TiAl3 in I4/mmm, Mo migration by the vacancy mechanism, starting from Mo on Al's site and a vacancy of Al, whose lowest pair has Mo moved to Ti's site; r2SCAN (remark: this method missed its lab check; a lower, disordered structure isn't counted; an upper bound); activation energy for diffusion with a frozen-in vacancy concentration 1.06 eV
surface reaction Co(CH₂CHCH₂)(CO)₃_ads → Co(CO)₃_ads + CH₂CHCH₂_ads at the Co/Si-terminated (110) surface of CoSi₂; harmonic transition-state theory on optB88-vdW//rev-vdW-DF2 (remark: the same calculation in rev-vdW-DF2 missed its lab check on barriers; an adsorbed state has a lower form, perhaps behind a barrier; the path may rise further; only an estimate, as no saddle converged; further bonds break past the saddle); log10 kf(200 °C) in s⁻¹ 11.3; log10 kf(300 °C) in s⁻¹ 11.4; log10 kf(400 °C) in s⁻¹ 11.6
amorphous In-Zn oxide (In:Zn = 1:1), In atom (bonded to 6 O; 2.64 Å from the defect) at interstitial H (charge +1; as a hydroxyl; nearest metals Zn at 2.5 Å, Zn at 2.6 Å, Zn at 2.6 Å, In at 2.6 Å and In at 2.8 Å); r2SCAN (remark: not checked against measurements; a learned potential made the glass; without the cell's charged background, about 0.2 eV higher per unit of positive charge; with the core hole its sign may differ); initial-state indium 1s core-electron binding energy minus its mean value in the film without defects -0.03 eV; initial-state In 1s core-level shift (CLS) from the same atom's binding energy in the pristine structure -0.12 eV
4H-polytype SiC(0001) with every topmost Si atom bearing one OH, ordered monolayer of the silanetriol C6H8O3Si (O-H* + R-Si(OH)3 → O-Si(OH)2R* + H2O, R = phenyl), molecules packed at 4.07 per nm², 2 to a cell; r2SCAN+rVV10 on rev-vdW-DF2 geometries (remark: not checked against measurements; on the hexagonally stacked one of this polytype's two terraces; the silanes aren't cross-linked); reaction energy per molecule relative to the uncoated surface and gas-phase molecules (negative = favorable) -0.40 eV
baddeleyite (zirconium(IV) oxide), chlorine-scandium pair (Cl_O–Sc_Zr), charge -1, spin 1/2, on the O site with 3 Zr at a mean 2.09 Å, about C1 symmetry, nucleus: Sc with 6 O at 2.03 to 2.61 Å and 1 Cl at 2.40 Å, part of the defect, 4.63 Å from the atom with the most spin; HSE06 (remark: transition-metal guests' couplings missed their lab check); ⁴⁵Sc principal hyperfine coupling constant (smallest in magnitude) 0.43 MHz; intermediate-magnitude principal value of the ⁴⁵Sc hyperfine tensor 0.52 MHz; scandium-45 principal hyperfine parameter of greatest magnitude 0.99 MHz; ⁴⁵Sc hyperfine A_iso (core-polarization term) -0.10 MHz
adsorbed H atom on Si-precovered Ru(0001), Si precoverage 12.6 × 10¹⁴ cm⁻², supercell area of 1.59 nm²; rev-vdW-DF2 (remark: this method missed its lab check on clean surfaces; an adsorbed state may be short-lived; the layer has a lower arrangement that the search missed; the search may have missed a lower arrangement of the layer; the clean surface's cell may differ in width); change in E_ads with respect to the pristine surface (positive = less strongly bound) 0.04 eV
carbon in No. 227, aluminum-vacancy pair (Al_C–V_C), total spin moment of 1 μB in the -2 charge state and 0 μB in the -3 charge state; HSE06 (remark: an unsure charge correction); configuration-coordinate difference ΔQ between the q = -2 and q = -3 equilibrium geometries 0.24 amu^½ Å; peak atomic displacement for the -2/-3 charge-state pair 0.02 Å
rutile titanium(IV) oxide, yttrium atom occupying a titanium lattice site, defect charge 0, electron spin 1/2, point symmetry ~C1; HSE06; sum of O atomic spin populations 1.07 electrons; sum of Ti atomic spin populations -0.07 electrons; sum of Y atomic spin populations 0.00 electrons
diamond cubic elemental silicon, interstitial ruthenium atom, total spin moment of 1 μB in the +1 charge state and 2 μB in the 0 charge state; DD-r2SCAN; transition level ε(+1/0) measured from the VBM 0.07 eV; transition level ε(+1/0) measured down from the CBM 1.08 eV [measured: Si (Fd-3m): defect level above the valence band 0.26 eV (for Ru, donor, interstitial (uncertain)), defect level above the valence band 0.26 eV (single crystal, for Ru, donor, interstitial, DLTS)]
hydroxyl-covered α-phase Al₂O₃(11̄02), terminal OH 4.1 nm⁻², bridging OH 4.1 nm⁻², etch step *Al + *OH + HF(g) + HF(g) → *Al-F + HF(g) + H2O(g) (HF turning OH into H2O, with a second HF as the proton's relay), cell area 1.22 nm²; transition-state theory on r2SCAN+rVV10 (remark: not checked against measurements; a higher saddle may lie on the way; a lower path may exist; the products lie above the transition state; the saddle covers only a later part of the step); log10 rate constant for passage from the start of the path through the transition state (s⁻¹, T = 25 °C) 2.2; log10 rate constant for passage from the start of the path through the transition state (s⁻¹, T = 250 °C) 6.9; log10 rate constant for passage from the start of the path through the transition state (s⁻¹, T = 600 °C) 9.5
added Pd atom in a-HfO₂, averaged over the lowest-energy site in each cell; HSE06 on r2SCAN geometries (remark: not checked against measurements; a learned potential made the glass); transition level ε(+2/+1) measured from the VBM 2.26 eV; transition level ε(+1/0) measured from the VBM 2.73 eV
OH-covered a-SiO₂ with 4.1 OH nm⁻², reaction O-H* + O-Ni(iPr-amd)* → (O)2Ni* + HiPr-amd (later ligand exchange; following O-H* + Ni(iPr-amd)2 → O-Ni(iPr-amd)* + HiPr-amd; the grafted Ni is bonded to one O of the surface; iPr-amd = N,N'-diisopropylacetamidinato), 1.45 nm² supercell; ωB97M-V//r2SCAN+rVV10 (remark: not checked against measurements; one patch of a glass that a learned potential made); E_rxn to the isolated products, best site sampled 1.97 eV
amorphous Ga-Zn oxide (Ga:Zn = 1:2), Ga atom (bonded to 4 O; 3.85 Å from the defect) at interstitial H (charge -1; as H on metal; nearest metals Zn at 1.6 Å, Ga at 2.9 Å, Zn at 3.0 Å, Zn at 3.2 Å and Ga at 3.4 Å); r2SCAN (remark: not checked against measurements; a learned potential made the glass; usually not the lowest form at this charge; without the cell's charged background, about 0.2 eV higher per unit of positive charge; with the core hole its sign may differ); initial-state gallium 1s core-electron binding energy minus its mean value in the film without defects -0.06 eV; initial-state Ga 1s core-level shift (CLS) from the same atom's binding energy in the pristine structure -0.16 eV
CdMg₃Te₄ in No. 215, gallium atom occupying a magnesium lattice site, atomically ordered alloy; HSE06 (remark: a charge may not be stable; this method missed its lab check on levels); luminescence band width at 300 K for capture of a hole by the defect with charge 0 0.36 eV
dissociation of adsorbed N(CH₃)₂ into adsorbed CH₃NCH₂ and H on Ni/Si-terminated NiSi(010) (b < a < c setting); rev-vdW-DF2 (remark: not checked against measurements); reaction energy for separately adsorbed reactants and products -0.46 eV
HfZrO4 in Pc, Al on Zr's site next to W on Hf's site, polar orthorhombic phase, Hf and Zr in alternate (001) planes, charge -2, spin 3/2, about C1 symmetry, nucleus: O with 1 Al at 1.87 Å, 1 W at 2.09 Å and 1 Zr at 2.15 Å, 2.09 Å from the atom with the most spin; DD-PBE0 on HSE06 geometries; ¹⁷O isotropic hyperfine coupling constant -4.34 MHz; A_dip(¹⁷O) (A∥ = A_iso + 2A_dip) 3.01 MHz; ¹⁷O CQ 3.32 MHz; Voronoi spin population of the atom 0.123 electrons